crystal; system; theory; remark; molecular ΔE_ads (negative for binding) [eV]
TiN(100) (clean surface); "(1-ethyl-1,4-cyclohexadiene)(ethylbenzene)ruthenium adsorbed on a full inhibitor layer of ethanol (bound by EtOH → C2H5O* + ½ H2; 6.7 per nm²), in-plane cell area 1.78 nm²"; optB88-vdW//r²SCAN+rVV10; "not checked against measurements; its electronic state is in doubt"; -0.81
amorphous InGaZnO4 film surface with an areal OH density of 6.9/nm²; bis(ethylcyclopentadienyl)ruthenium adsorbed, in-plane cell area 1.16 nm²; optB88-vdW//r²SCAN+rVV10; "not checked against measurements; crowded by its periodic images; one patch of a glass that a learned potential made; the slab has a lower form"; -1.41
clean W(110) surface; "(cyclopentadienyl)tris(dimethylamido)hafnium adsorbed on a full inhibitor layer of octylphosphonic acid (bound by OctPO3H2 → PC8H18O3* + ½ H2; 5.4 per nm²), in-plane cell area 1.48 nm²"; rev-vdW-DF2//r²SCAN+rVV10; not checked against measurements; -0.53
bare Co(0001); "bis(ethylcyclopentadienyl)ruthenium adsorbed on a full inhibitor layer of (dimethylamino)trimethylsilane (bound by SiMe3(NMe2) → SiC5H14N* + ½ H2; 2.0 per nm²), 1.47 nm² cell"; r²SCAN+rVV10; not checked against measurements; -0.89
clean Cu(111) surface; "(cyclopentadienyl)tris(dimethylamido)hafnium adsorbed on a full inhibitor layer of trichloro(propyl)silane (bound by Si(nPr)Cl3 → SiC3H7Cl2* + Cl*; 2.0 per nm²), in-plane cell area 1.48 nm²"; optB88-vdW//r²SCAN+rVV10; not checked against measurements; -1.06
clean Ru(0001) surface; "tetrakis(dimethylamido)hafnium adsorbed on a full inhibitor layer of C6H6 (bound by C6H6 → C6H6*; 2.5 per nm²), less one molecule per cell,, in-plane cell area 1.57 nm²"; rev-vdW-DF2//r²SCAN+rVV10; "not checked against measurements; the inhibitors move aside, over an unknown barrier"; -0.67
methylated a-SiO2 representing SiOCH, with surface densities of 2.8 nm⁻² for Si-CH3 and 1.4 nm⁻² for OH; WCl5 adsorbed, in-plane cell area 1.45 nm²; optB88-vdW//r²SCAN+rVV10; "not checked against measurements; one patch of a glass that a learned potential made; the slab may have a lower form"; -0.96
bare Mo(110); p-toluidine adsorbed, 1.12 nm² cell; rev-vdW-DF2//r²SCAN+rVV10; this method missed its lab check on desorption; -3.23
hydroxylated monoclinic ZrO2 (-111) surface with a bridging OH density of 4.5 nm⁻²; "tetrakis(dimethylamido)hafnium adsorbed on a full inhibitor layer of (dimethylamino)trimethylsilane (bound by SiMe3(NMe2) + H* → SiC3H9* + C2H7N; 3.0 per nm²), less one molecule per cell,, in-plane cell area 1.33 nm²"; ωB97M-V//r²SCAN+rVV10; "not checked against measurements; includes a rearrangement of the surface"; -1.07
amorphous Al2O3 film surface with an areal OH density of 7.2/nm²; (diethylamino)trimethylsilane adsorbed, in-plane cell area 1.11 nm²; optB88-vdW//r²SCAN+rVV10; "not checked against measurements; one patch of a glass that a learned potential made; the slab has a lower form"; -1.27
amorphous HfO2 film surface with an areal OH density of 6.7/nm²; "MoO2Cl2 adsorbed on a full inhibitor layer of butanethiol (bound by BuSH + OH* → C4H9S* + H2O; 3.3 per nm²), in-plane cell area 1.19 nm²"; r²SCAN+rVV10; "not checked against measurements; includes a rearrangement of the surface; one patch of a glass that a learned potential made"; -1.25
(0001) surface of β-Si3N4 with 6.0 OH and 6.0 NH groups per square nanometre; (cyclopentadienyl)trimethoxohafnium adsorbed, in-plane cell area 1.50 nm²; optB88-vdW//r²SCAN+rVV10; "not checked against measurements; the slab has a lower form"; -1.33
amorphous Ta2O5 film surface with an areal OH density of 4.7/nm²; tetrakis(dimethylamido)hafnium adsorbed, in-plane cell area 1.27 nm²; HSE06-D3(BJ)//r²SCAN+rVV10; "not checked against measurements; one patch of a glass that a learned potential made; the slab has a lower form"; -2.17
Cu2O(100) with 5.6 bridging OH per nm² (a model of copper's native oxide); H2 adsorbed, 1.43 nm² cell; HSE06-D3(BJ)//r²SCAN+rVV10; not checked against measurements; -0.10
disordered RuO2 layer on Ru(0001), with 3.8 OH per nm² (a model of ruthenium's native oxide); MoOCl4 adsorbed, 1.57 nm² cell; r²SCAN+rVV10; "not checked against measurements; includes a rearrangement of the surface; its electronic state is in doubt; one patch of a glass that a learned potential made"; -2.56
wurtzite-type CoO(0001) surface with a bridging OH coverage of 5.7 nm⁻² (model of the native oxide of Co); "H2 adsorbed on a full inhibitor layer of acetylacetone (enol) (bound by Hacac + OH* → C5H7O2* + H2O; 2.8 per nm²), in-plane cell area 1.40 nm²"; rev-vdW-DF2//r²SCAN+rVV10; "r2SCAN+rVV10 missed its lab check on layers' densities and losses; this method nearly closes the oxide's gap"; -0.10
W native oxide, modeled as a-WO3 with 4.1 OH/nm²; "MoO2Cl2 adsorbed on a full inhibitor layer of butanethiol (bound by BuSH + OH* → C4H9S* + H2O; 4.1 per nm²), in-plane cell area 1.46 nm²"; HSE06-D3(BJ)//r²SCAN+rVV10; "not checked against measurements; one patch of a glass that a learned potential made"; -0.88